Calculations on an interstitial Ti atom (Ti<sub>i</sub>) in GaN (gallium mononitride) (charge +3, spin 1/2, about Cs symmetry, nucleus: Ga with 4 N at 1.84 to 2.04 Å and 1 Ti at 2.51 Å, 2.51 Å from the atom with the most spin, mean of 2 alike) with hybrid DFT (HSE06) (remark: the isotropic part lacks core polarization) yield an isotropic ⁶⁹Ga hyperfine coupling a of -14.3 MHz and an axial ⁶⁹Ga hyperfine coupling b (A∥ = a + 2b) of 1.38 MHz.